compound  symmetry  theory  max. atomic spin moment m_s [μB]
IrS2O8  C2/m  r2SCAN+D3(BJ)  0.501